Simulation summary

r2SCAN+U run on double perovskite MnNiTb2O6 (remark: 4f levels left out; 4f moments left out) finished: calculated volume deformation potential a_V of the bandgap = -1.59 eV, pressure coefficient of the energy gap (dE_g/dp) = 8.1 meV per GPa, relative increase in magnetic moments upon 1% volume expansion = 0.23 %